First-principles data

According to one-shot HSE06 on r²SCAN+rVV10 orbitals and geometries, a free-standing wurtzite (P6_3mc) ZnO(10-10) slab with 6 cation layers (2×1 cell, bare, doped with 1 Mg for Zn per 34 Å² cell, dopants in the second cation layer) (remark: not checked against measurements) has a solution energy (taking up rock-salt MgO and giving off wurtzite ZnO) of 0.153 eV per Mg.